Formula & Space group & System & Functional & Remark & Result \\
\hline
A-type lanthanum sesquioxide & - & complex of a Si-on-La substitution and a N-on-O substitution, charge 0, at a 4-fold site of O, C1 but nearly Cs symmetry, atom: the defect's Si, with 3 O, 1 N and 1 La as neighbours & DFT-r2SCAN & - & on-site force constant along the stiffest axis (all other atoms fixed) 39.6 eV/Å²; on-site IFC (intermediate axis, other atoms fixed) 36.0 eV/Å²; self-force constant along the softest principal axis with the rest of the lattice frozen 29.3 eV/Å² \\
gallium(III) antimonide (GaSb) & - & complex of H at an interstitial site and a Be-on-Ga substitution, charge 0, C3v symmetry, atom: the defect's H, with 1 Be and 1 Sb as neighbours & DFT-r2SCAN & - & on-site force constant along the stiffest axis (all other atoms fixed) 12.3 eV/Å²; harmonic zero-point energy difference (H minus D) 41 meV \\
wurtzite AlN & P63mc & interstitial N next to interstitial N, charge -2, Cs symmetry, atom: the defect's N with the shorter distance to its nearest N, with 1 N and 4 Al as neighbours & DFT-r2SCAN & - & on-site force constant along the stiffest axis (all other atoms fixed) 41.2 eV/Å²; on-site IFC (intermediate axis, other atoms fixed) 25.4 eV/Å²; self-force constant along the softest principal axis with the rest of the lattice frozen 5.82 eV/Å² \\
HfZrO4 & Pc & Si on Hf's site next to interstitial O, polar orthorhombic phase, Hf and Zr in alternate (001) planes, charge +2, at a 4-fold site of O, C1 symmetry, atom: the defect's O with the shorter distance to its nearest O, with 1 O, 1 Si and 1 Zr as neighbours & DFT-r2SCAN & - & on-site force constant along the stiffest axis (all other atoms fixed) 26.7 eV/Å²; on-site IFC (intermediate axis, other atoms fixed) 20.3 eV/Å²; self-force constant along the softest principal axis with the rest of the lattice frozen 4.92 eV/Å² \\
BN & F-43m & Be on B's site next to Si on B's site, charge 0, Cs symmetry, atom: the defect's Be, with 4 N as neighbours & DFT-r2SCAN & - & on-site force constant along the stiffest axis (all other atoms fixed) 25.7 eV/Å²; on-site IFC (intermediate axis, other atoms fixed) 22.9 eV/Å²; self-force constant along the softest principal axis with the rest of the lattice frozen 21.7 eV/Å² \\
zinc monoselenide (ZnSe) & - & complex of H at an interstitial site and a Zn monovacancy, charge -1, C3v symmetry, atom: the defect's H, with 1 Se as neighbours & DFT-r2SCAN & - & on-site force constant along the stiffest axis (all other atoms fixed) 18.8 eV/Å²; on-site IFC (intermediate axis, other atoms fixed) 0.85 eV/Å²; self-force constant along the softest principal axis with the rest of the lattice frozen 0.85 eV/Å²; harmonic zero-point energy difference (H minus D) 58 meV \\
4H-SiC & P63mc & Mg on Si's site next to P on Si's site, 4H polytype, charge -1, C1 symmetry, atom: the defect's P, with 4 C as neighbours & DFT-r2SCAN & - & on-site force constant along the stiffest axis (all other atoms fixed) 36.1 eV/Å²; on-site IFC (intermediate axis, other atoms fixed) 28.8 eV/Å²; self-force constant along the softest principal axis with the rest of the lattice frozen 28.2 eV/Å² \\
polar orthorhombic hafnium(IV) oxide & Pca2_1, orthorhombic & complex of a F-on-O substitution and a C-on-O substitution, charge +1, at a 3-fold site of O, C1 symmetry, atom: the defect's F, with 3 Hf and 2 O as neighbours & DFT-r2SCAN & the structure may be metastable in r2SCAN & on-site force constant along the stiffest axis (all other atoms fixed) 13.9 eV/Å²; on-site IFC (intermediate axis, other atoms fixed) 6.53 eV/Å²; self-force constant along the softest principal axis with the rest of the lattice frozen 4.02 eV/Å² \\